DFT (r2SCAN) gives monoclinic ordered Zn0.5Cd0.5Sn2O3 [Pm] a shortest bond length from Zn to its first coordination sphere of 1.918 angstrom and a longest Zn bond length in the first coordination shell of 2.086 angstrom.